Simulation summary

scalar-relativistic CCSD(T) run on Rh–Tl pair (neutral atoms, isolated), lowest-energy state found, zero impact parameter, as a function of c.m. collision energy (remark: not checked against measurements; lacks spin-orbit coupling, which matters here) finished: closest-approach distance at 1 eV = 2.009 Å, closest-approach distance at 3 eV = 1.914 Å, closest-approach distance at 10 eV = 1.741 Å, closest-approach distance at 30 eV = 1.527 Å, closest-approach distance at 100 eV = 1.255 Å
scalar-relativistic Hartree-Fock run on an isolated pair of neutral He and Co atoms, lowest electronic state found, head-on collision, by centre-of-mass energy (remark: not checked against measurements) finished: closest-approach distance at 1 eV = 1.920 Å, closest-approach distance at 3 eV = 1.426 Å, closest-approach distance at 10 eV = 1.048 Å, closest-approach distance at 30 eV = 0.783 Å, closest-approach distance at 100 eV = 0.535 Å, closest-approach distance at 300 eV = 0.3633 Å
scalar-relativistic r2SCAN run on an isolated pair of neutral Ag and Hg atoms, lowest electronic state found, head-on collision, by centre-of-mass energy (remark: not checked against measurements) finished: closest-approach distance at 1 eV = 2.188 Å, closest-approach distance at 3 eV = 2.026 Å, closest-approach distance at 10 eV = 1.794 Å, closest-approach distance at 30 eV = 1.553 Å, closest-approach distance at 100 eV = 1.268 Å, closest-approach distance at 300 eV = 1.008 Å
scalar-relativistic r2SCAN run on Mg–Re pair (neutral atoms, isolated), lowest-energy state found, zero impact parameter, as a function of c.m. collision energy (remark: not checked against measurements) finished: closest-approach distance at 300 eV = 0.769 Å, closest-approach distance at 1000 eV = 0.543 Å, closest-approach distance at 3000 eV = 0.3754 Å
scalar-relativistic PBE0 run on Na–Y pair (neutral atoms, isolated), lowest-energy state found, zero impact parameter, as a function of c.m. collision energy (remark: not checked against measurements) finished: closest-approach distance at 1 eV = 2.302 Å, closest-approach distance at 3 eV = 1.961 Å, closest-approach distance at 10 eV = 1.596 Å, closest-approach distance at 30 eV = 1.285 Å, closest-approach distance at 100 eV = 0.948 Å, closest-approach distance at 300 eV = 0.699 Å
scalar-relativistic CCSD(T) run on an isolated pair of neutral Fe and Sr atoms, lowest electronic state found, head-on collision, by centre-of-mass energy (remark: not checked against measurements; less sure, as one determinant describes the pair poorly) finished: closest-approach distance at 3 eV = 1.863 Å, closest-approach distance at 10 eV = 1.517 Å, closest-approach distance at 1000 eV = 0.583 Å
scalar-relativistic MP2 run on H–Cl pair (neutral atoms, isolated), lowest-energy state found, zero impact parameter, as a function of c.m. collision energy (remark: not checked against measurements) finished: closest-approach distance at 1 eV = 0.883 Å, closest-approach distance at 3 eV = 0.841 Å, closest-approach distance at 10 eV = 0.745 Å, closest-approach distance at 30 eV = 0.605 Å, closest-approach distance at 100 eV = 0.4147 Å, closest-approach distance at 300 eV = 0.2432 Å
scalar-relativistic LDA run on Ge–Au pair (neutral atoms, isolated), lowest-energy state found, zero impact parameter, as a function of c.m. collision energy (remark: not checked against measurements) finished: closest-approach distance at 1000 eV = 0.677 Å, closest-approach distance at 3000 eV = 0.501 Å
scalar-relativistic ωB97M-V run on Te–Hf pair (neutral atoms, isolated), lowest-energy state found, zero impact parameter, as a function of c.m. collision energy (remark: not checked against measurements) finished: closest-approach distance at 300 eV = 0.992 Å, closest-approach distance at 1000 eV = 0.741 Å, closest-approach distance at 3000 eV = 0.546 Å
scalar-relativistic MP2 run on As–Kr pair (neutral atoms, isolated), lowest-energy state found, zero impact parameter, as a function of c.m. collision energy (remark: not checked against measurements) finished: closest-approach distance at 1000 eV = 0.613 Å
scalar-relativistic Hartree-Fock run on an isolated pair of neutral V and Br atoms, lowest electronic state found, head-on collision, by centre-of-mass energy (remark: not checked against measurements) finished: closest-approach distance at 1 eV = 1.866 Å, closest-approach distance at 3 eV = 1.786 Å, closest-approach distance at 10 eV = 1.597 Å, closest-approach distance at 30 eV = 1.348 Å, closest-approach distance at 100 eV = 1.046 Å, closest-approach distance at 300 eV = 0.801 Å
scalar-relativistic LDA run on H–Ti pair (neutral atoms, isolated), lowest-energy state found, zero impact parameter, as a function of c.m. collision energy (remark: not checked against measurements) finished: closest-approach distance at 1 eV = 1.118 Å, closest-approach distance at 3 eV = 1.029 Å, closest-approach distance at 10 eV = 0.849 Å, closest-approach distance at 30 eV = 0.643 Å, closest-approach distance at 100 eV = 0.4364 Å, closest-approach distance at 300 eV = 0.2778 Å
scalar-relativistic r2SCAN run on V–Ru pair (neutral atoms, isolated), lowest-energy state found, zero impact parameter, as a function of c.m. collision energy (remark: not checked against measurements) finished: closest-approach distance at 300 eV = 0.795 Å, closest-approach distance at 1000 eV = 0.592 Å, closest-approach distance at 3000 eV = 0.4087 Å
scalar-relativistic r2SCAN run on Si–Cs pair (neutral atoms, isolated), lowest-energy state found, zero impact parameter, as a function of c.m. collision energy (remark: not checked against measurements) finished: closest-approach distance at 1 eV = 2.217 Å, closest-approach distance at 3 eV = 2.018 Å, closest-approach distance at 10 eV = 1.736 Å, closest-approach distance at 30 eV = 1.453 Å, closest-approach distance at 100 eV = 1.118 Å, closest-approach distance at 300 eV = 0.818 Å
scalar-relativistic r2SCAN run on K–Sr pair (neutral atoms, isolated), lowest-energy state found, zero impact parameter, as a function of c.m. collision energy (remark: not checked against measurements) finished: closest-approach distance at 1000 eV = 0.549 Å, closest-approach distance at 3000 eV = 0.3766 Å
scalar-relativistic PBE0 run on Ni–Te pair (neutral atoms, isolated), lowest-energy state found, zero impact parameter, as a function of c.m. collision energy (remark: not checked against measurements) finished: closest-approach distance at 1000 eV = 0.625 Å, closest-approach distance at 3000 eV = 0.4512 Å
scalar-relativistic PBE0 run on O–Ti pair (neutral atoms, isolated), lowest-energy state found, zero impact parameter, as a function of c.m. collision energy (remark: not checked against measurements) finished: closest-approach distance at 1 eV = 1.193 Å, closest-approach distance at 3 eV = 1.158 Å, closest-approach distance at 10 eV = 1.067 Å, closest-approach distance at 30 eV = 0.921 Å, closest-approach distance at 100 eV = 0.731 Å, closest-approach distance at 300 eV = 0.556 Å
scalar-relativistic CCSD(T) run on N–Zn pair (neutral atoms, isolated), lowest-energy state found, zero impact parameter, as a function of c.m. collision energy (remark: not checked against measurements; less sure, as one determinant describes the pair poorly) finished: closest-approach distance at 1 eV = 1.636 Å, closest-approach distance at 3 eV = 1.437 Å
scalar-relativistic LDA run on K–Zr pair (neutral atoms, isolated), lowest-energy state found, zero impact parameter, as a function of c.m. collision energy (remark: not checked against measurements) finished: closest-approach distance at 1000 eV = 0.556 Å, closest-approach distance at 3000 eV = 0.3811 Å
scalar-relativistic LDA run on Mn–Ga pair (neutral atoms, isolated), lowest-energy state found, zero impact parameter, as a function of c.m. collision energy (remark: not checked against measurements) finished: closest-approach distance at 1000 eV = 0.531 Å, closest-approach distance at 3000 eV = 0.3772 Å
scalar-relativistic ωB97M-V run on K–Xe pair (neutral atoms, isolated), lowest-energy state found, zero impact parameter, as a function of c.m. collision energy (remark: not checked against measurements) finished: closest-approach distance at 1000 eV = 0.607 Å, closest-approach distance at 3000 eV = 0.413 Å
scalar-relativistic r2SCAN run on Si–Co pair (neutral atoms, isolated), lowest-energy state found, zero impact parameter, as a function of c.m. collision energy (remark: not checked against measurements; r2SCAN's free Co atom has a configuration that isn't the lowest in CCSD(T)) finished: closest-approach distance at 1 eV = 1.558 Å, closest-approach distance at 3 eV = 1.483 Å, closest-approach distance at 10 eV = 1.315 Å, closest-approach distance at 30 eV = 1.108 Å, closest-approach distance at 100 eV = 0.876 Å
scalar-relativistic PBE0 run on Cu–Ga pair (neutral atoms, isolated), lowest-energy state found, zero impact parameter, as a function of c.m. collision energy (remark: not checked against measurements) finished: closest-approach distance at 1 eV = 1.740 Å, closest-approach distance at 3 eV = 1.639 Å, closest-approach distance at 10 eV = 1.454 Å, closest-approach distance at 30 eV = 1.237 Å, closest-approach distance at 100 eV = 0.996 Å, closest-approach distance at 300 eV = 0.778 Å
scalar-relativistic PBE0 run on Kr–La pair (neutral atoms, isolated), lowest-energy state found, zero impact parameter, as a function of c.m. collision energy (remark: not checked against measurements) finished: closest-approach distance at 1 eV = 2.571 Å, closest-approach distance at 3 eV = 2.281 Å, closest-approach distance at 10 eV = 1.931 Å, closest-approach distance at 30 eV = 1.609 Å, closest-approach distance at 100 eV = 1.261 Å, closest-approach distance at 300 eV = 0.958 Å
scalar-relativistic PBE0 run on Mn–Rb pair (neutral atoms, isolated), lowest-energy state found, zero impact parameter, as a function of c.m. collision energy (remark: not checked against measurements) finished: closest-approach distance at 1000 eV = 0.574 Å, closest-approach distance at 3000 eV = 0.3962 Å
scalar-relativistic LDA run on B–Cs pair (neutral atoms, isolated), lowest-energy state found, zero impact parameter, as a function of c.m. collision energy (remark: not checked against measurements) finished: closest-approach distance at 1 eV = 1.864 Å, closest-approach distance at 3 eV = 1.704 Å, closest-approach distance at 10 eV = 1.447 Å, closest-approach distance at 30 eV = 1.189 Å, closest-approach distance at 100 eV = 0.891 Å, closest-approach distance at 300 eV = 0.635 Å
scalar-relativistic LDA run on Br–Tc pair (neutral atoms, isolated), lowest-energy state found, zero impact parameter, as a function of c.m. collision energy (remark: not checked against measurements) finished: closest-approach distance at 1 eV = 1.766 Å, closest-approach distance at 3 eV = 1.707 Å, closest-approach distance at 10 eV = 1.573 Å, closest-approach distance at 30 eV = 1.374 Å, closest-approach distance at 100 eV = 1.123 Å, closest-approach distance at 300 eV = 0.884 Å
scalar-relativistic r2SCAN run on O–Cd pair (neutral atoms, isolated), lowest-energy state found, zero impact parameter, as a function of c.m. collision energy (remark: not checked against measurements) finished: closest-approach distance at 1000 eV = 0.4594 Å, closest-approach distance at 3000 eV = 0.2972 Å
scalar-relativistic Hartree-Fock run on Ga–Pb pair (neutral atoms, isolated), lowest-energy state found, zero impact parameter, as a function of c.m. collision energy (remark: not checked against measurements) finished: closest-approach distance at 300 eV = 0.931 Å, closest-approach distance at 1000 eV = 0.685 Å, closest-approach distance at 3000 eV = 0.504 Å
scalar-relativistic LDA run on C–Sb pair (neutral atoms, isolated), lowest-energy state found, zero impact parameter, as a function of c.m. collision energy (remark: not checked against measurements) finished: closest-approach distance at 1 eV = 1.442 Å, closest-approach distance at 3 eV = 1.396 Å, closest-approach distance at 10 eV = 1.285 Å, closest-approach distance at 30 eV = 1.112 Å, closest-approach distance at 100 eV = 0.861 Å, closest-approach distance at 300 eV = 0.639 Å
scalar-relativistic r2SCAN run on Sr–Hg pair (neutral atoms, isolated), lowest-energy state found, zero impact parameter, as a function of c.m. collision energy (remark: not checked against measurements) finished: closest-approach distance at 1 eV = 2.620 Å, closest-approach distance at 3 eV = 2.259 Å, closest-approach distance at 10 eV = 1.875 Å, closest-approach distance at 30 eV = 1.545 Å, closest-approach distance at 100 eV = 1.227 Å, closest-approach distance at 300 eV = 0.972 Å
scalar-relativistic LDA run on Mo–Hg pair (neutral atoms, isolated), lowest-energy state found, zero impact parameter, as a function of c.m. collision energy (remark: not checked against measurements) finished: closest-approach distance at 1 eV = 2.214 Å, closest-approach distance at 3 eV = 2.049 Å, closest-approach distance at 10 eV = 1.794 Å, closest-approach distance at 30 eV = 1.524 Å, closest-approach distance at 100 eV = 1.225 Å, closest-approach distance at 300 eV = 0.977 Å